DFT results

Zn2Cu2Ca in I4/mmm, tetragonal was studied in r²SCAN, where its unscreened plasma energy of free electrons equals 6.74 eV, its least unscreened plasma energy over polarisations equals 5.77 eV, its lowest plasmon equals 11.25 eV, its plasmonic quality −ε1/ε2 at 633 nm equals 2.4, its sunlight absorbed by an opaque piece equals 18 % and its daylight through a 10 nm film equals 37 %. Rh2BaO4 in Pmmn, orthorhombic was studied in r²SCAN, where its bulk modulus equals 131 GPa. Within r2SCAN+rVV10, SnGa2BaS6 in C2/c, monoclinic is found to have a distance to the next valence band of 0.00 eV. Within r²SCAN, Ca10V3O12(PO4)3F2 in P-6 is found to have an electron mass (along c) of 31 m_e. Within r²SCAN, AgPtPd2Sc4 in R-3m, rhombohedral is found to have an absorption of a small sphere in water (400 to 700 nm) of 31 μm²/μm³ and an absorption of a small sphere in water (700 to 1350 nm) of 6.3 μm²/μm³. Within r²SCAN, Sn4Au3IrBa2 in P-4m2, tetragonal is found to have a permittivity at 633 nm (ε1) of -7.9 and a permittivity at 633 nm (ε2) of 12. Within r²SCAN, CuNiTiMg in F-43m, cubic is found to have a mean Bader basin volume (Mg) of 5.2 Å³, a mean Bader basin volume (Ti) of 10.9 Å³, a mean Bader basin volume (Ni) of 20.2 Å³ and a mean Bader basin volume (Cu) of 19.1 Å³. Within r²SCAN, Ga3Cs in I-4m2, tetragonal is found to have a bulk modulus of 36 GPa. Within r²SCAN, Tb2Au2Sn in P4/mbm is found to have a resistivity times mean free path along worst axis of 35.0 ×10⁻¹⁶ Ω m². IrLa6Se5 in C2/m, monoclinic was studied in r2SCAN+rVV10, where its electrons per atom (filled shells, La 5d) equals 2.1, its band centre from the Fermi level (filled shells, La 5d) equals -2.95 eV, its electrons per atom (filled shells, La 4f) equals 0.2, its band centre from the Fermi level (filled shells, La 4f) equals -2.48 eV, its electrons per atom (filled shells, Ir 5d) equals 7.9 and its band centre from the Fermi level (filled shells, Ir 5d) equals -2.66 eV. PdZrLi in P4/nmm, tetragonal was studied in r²SCAN, where its interband ε2 (0.5 eV) equals 49, its interband ε2 (0.75 eV) equals 44, its interband ε2 (1 eV) equals 38, its interband ε2 (1.25 eV) equals 25, its interband ε2 (1.5 eV) equals 26 and its interband ε2 (2 eV) equals 19. Within r²SCAN, the 193Ir Mössbauer spectrum of HgIr(PO4)2 in C2/m is found to have an isomer shift against Ir metal (Ir) of -1.61 mm/s. GaInRh in P-62m, hexagonal was studied in r²SCAN, where its electrons per atom (filled shells, Ga 4s) equals 1.1, its band centre from the Fermi level (filled shells, Ga 4s) equals -6.60 eV, its electrons per atom (filled shells, Ga 4p) equals 2.0 and its band centre from the Fermi level (filled shells, Ga 4p) equals -3.88 eV. Within r²SCAN, CaUPd6 in P4/mmm is found to have a sizes of spin moments (with spin-orbit coupling, U) of 1.54 μB. C11H6AgNO4 in P-1, triclinic was studied in HSE06, where its theoretical least direct gap equals 3.46 eV and its theoretical band gap with spin-orbit coupling equals 3.37 eV. Within r²SCAN, RuTa5 in C2/m, monoclinic is found to have a states at Fermi level with spin-orbit coupling of 0.69 per eV per atom and a cohesive energy with spin-orbit coupling of 7.51 eV/atom.